{"formula": "vacant indium site near the boundary between the Al2O3 overlayer and arsenic-terminated In0.5Ga0.5As(001)", "case": "5.4 Å into the In0.5Ga0.5As from interface 2, the lower As-terminated (001) face of In0.5Ga0.5As against Al2O3, at a site bonded to 4 As", "xc": "r2SCAN meta-GGA", "remark": "one site in one model; shallow levels aren't counted; the defect moves or rebonds away from this site", "lowest-energy charge state with the Fermi level at the In0.5Ga0.5As valence band edge [e]": 1, "stable charge state at the CBM of In0.5Ga0.5As [e]": -1}